Computed values

PBE run on Li₂AuGe (space group F4̄3m), uniaxially strained by +1.6% along [001] finished: density of states within about 0.2 eV of the Fermi level = 0.257 states/eV per atom, mean Fermi velocity = 9.672 10⁵ m/s, energy relative to the unstrained cell = 0.301 meV/atom, uniaxial stress, positive in tension = 0.422 GPa